Calculated properties

crystal, space group, case, method, result
CuInGa4Se8, #111, -, DFT-r2SCAN, band gap's slope at 300 K (by thermal expansion) -0.10 meV/K; band gap's zero point shift (by thermal expansion) -12 meV; band gap's shift at 300 K (by thermal expansion) -33 meV
Sr3Sc2O6, #139, electrons in the conduction band, r²SCAN + SOC, Seebeck coefficient at 600 K (doping 1e+18 per cm³) -624 μV/K; Seebeck coefficient at 600 K (doping 1e+19 per cm³) -426 μV/K; Seebeck coefficient at 600 K (doping 1e+20 per cm³) -228 μV/K; Seebeck coefficient at 600 K (doping 1e+21 per cm³) -53 μV/K